We ran r2SCAN on r2SCAN+rVV10 geometries on an isolated HfO2(111) slab of 5 cation planes built from the cubic P-43m phase (with 2 × (O replaced by 2 F) on each face per 44 Å² cell) (remark: not checked against measurements; the film left that phase as it relaxed, and what it became depends on the search; the bare film was held to its symmetry) and found that its E(products) − E(reactants) per O replaced by 2 F when the clean slab reacts with HF and liberates H2O is -2.478 eV.
When a free-standing (112) film of 8 cation layers cut from tetragonal (P42/nmc) Hf0.5Zr0.5O2 (indexed on a 3.6 × 3.6 × 5.2 Å cell, Hf and Zr in alternate planes, with 2 × (O replaced by 2 F) on each face per 37 Å² cell) is calculated with one-shot HSE06 on r2SCAN+rVV10 orbitals and geometries (remark: not checked against measurements; rough, as the bare film leaves this phase), the E(products) − E(reactants) per O replaced by 2 F when the clean slab reacts with HF and liberates H2O is -2.372 eV.
We ran r2SCAN+rVV10 on an isolated slab with 6 metal-atom layers built from bulk ferroelectric Pca21 ZrO2 in the (001) orientation (polar axis c, with 1 × (O replaced by 2 F) on each face per 27 Å² cell, faces named by its polarization as cut) (remark: not checked against measurements; the film left that phase as it relaxed, and what it became depends on the search; rough, as the bare film leaves this phase) and found that its E(products) − E(reactants) per O replaced by 2 F when the clean slab reacts with HF and liberates H2O is -3.174 eV.